Computed values

When HfTaNi4Si4 (Cmmm, #65) (at 20 GPa) is calculated with GGA-PBEsol, the mean density of states in a window of roughly ±0.2 eV centred on E_F is 0.528 states/eV per atom.